r2SCAN meta-GGA predicts that AlPtO4 (I41md, #109) (T/K = 600) has a phonon thermal conductivity along the a axis of 16 W/(m K), a κL,b of 16 W/(m K) and a lattice thermal conductivity κl in the c direction of 17 W/(m K).
r2SCAN+U gives VSb3P6O24 (P1, #1) a constant-volume specific heat capacity at 298 K of 0.546 J/g·K.
r2SCAN meta-GGA predicts that gadolinium ruthenate (Gd2Ru2O7) (Fd-3m, #227) has a vibrational free energy at 50 K of 63 meV atom⁻¹, a vibrational free energy at 100 K of 61 meV atom⁻¹, a vibrational free energy at 200 K of 52 meV atom⁻¹, a vibrational free energy at 298 K of 35 meV atom⁻¹, a vibrational free energy at 600 K of -54 meV atom⁻¹ and a vibrational free energy at 1000 K of -228 meV atom⁻¹.
r2SCAN+rVV10 gives C14H10MnN6Ni (C2/m, #12) (remark: has imaginary modes; without LO-TO splitting) a highest optical phonon frequency at Γ of 3194 1/cm.
r2SCAN meta-GGA gives Tl2Ti(IO3)6 (R-3) (at 300 K) a median MFP of heat-carrying phonons of 14 nm, a median phonon group velocity (heat-carrying modes) of 1.5 km s⁻¹ and a median relaxation time τ of the heat carriers of 8.6 ps.
r2SCAN+rVV10 gives CoRb2Se2 (Ibam, #72) a one-dimensional rms displacement of Rb atoms at 0 K of 0.055 Å, a one-dimensional rms displacement of Co atoms at 0 K of 0.049 Å and a one-dimensional rms displacement of Se atoms at 0 K of 0.049 Å.
r2SCAN meta-GGA gives Al9HfSc2 (P4/mmm, #123) a critical temperature for superconductivity with Coulomb parameter μ* = 0.10 of 0.00 K and a critical temperature for superconductivity with Coulomb parameter μ* = 0.16 of 0.00 K.
r2SCAN+U and HSE06 gives ZrMnRbF7 (Cmcm, #63) (remark: has imaginary modes) a highest polar LO phonon frequency of 601 1/cm.
HSE06 + spin-orbit coupling predicts that electrons in Te2SO7 (Pmn21) has a S (600 K, doping 1e+18 cm⁻³) of -737 μV/K, a S (600 K, doping 1e+19 cm⁻³) of -539 μV/K, a S (600 K, doping 1e+20 cm⁻³) of -342 μV/K and a S (600 K, doping 1e+21 cm⁻³) of -152 μV/K.
r2SCAN meta-GGA gives Mg2Ge2As3P (C2, #5) (T/K = 300) an a-axis lattice thermal conductivity of a single 100 nm grain of 6.1 W/(m K), a lattice thermal conductivity along the b axis within a single 100 nm grain of 6.0 W/(m K) and an intragrain lattice thermal conductivity along c for a grain size of 100 nm of 5.7 W/(m K).
r2SCAN+U predicts that tetragonal Ruddlesden–Popper Mn2Ca3O7 (remark: has imaginary modes; without LO-TO splitting) has a highest optical phonon frequency at Γ of 727 1/cm.
r2SCAN+rVV10 gives Ba3Sc2Bi4 (C2/m) (at 300 K) a median vg of heat-carrying phonons along the κ_max direction of 0.91 km s⁻¹ and a median relaxation time of heat-carrying phonons along the highest-κ direction of 10 ps.